Computed values

compound & space group & functional & ⟨V_Bader⟩(Fe) [Å3] & ⟨V_Bader⟩(Mo) [Å3] & ⟨V_Bader⟩(O) [Å3] \\
\hline
Fe2Mo3O12 & No. 2 & r2SCAN+U & 7.6 & 10.4 & 16.0 \\